Calculated properties

At the HSE06 on r2SCAN geometries level, an In atom (bonded to 6 O; 2.70 Å from the defect) at interstitial H (charge +1; as a hydroxyl; nearest metals Ga at 2.3 Å, Zn at 2.5 Å, Ga at 2.7 Å, In at 2.7 Å and Ga at 3.0 Å) in amorphous In-Ga-Zn-O (In:Ga:Zn = 3:2:1) (remark: such values missed their lab check, which had only other elements; a learned potential made the glass) shows a ¹¹⁵In nuclear quadrupole coupling constant (C_Q) of -311 MHz.
At the LAK on r2SCAN geometries level, an In atom (bonded to 6 O; 3.32 Å from the defect) at an O vacancy holding one H (charge -1; as H on metal; the missing O was bonded to 2 In and 2 Ga; nearest metals In at 1.9 Å, Ga at 2.1 Å, In at 2.2 Å, Ga at 2.3 Å and Ga at 3.4 Å) in amorphous InGaO_x (In/Ga = 2/1) (remark: such values missed their lab check, which had only other elements; a learned potential made the glass; it may ionize in a larger cell; metals trap two of the electrons, and in HSE06 such forms are almost never as stable as charge +1; includes a lasting rearrangement of the glass) shows a ¹¹⁵In nuclear quadrupole coupling constant (C_Q) of -155 MHz.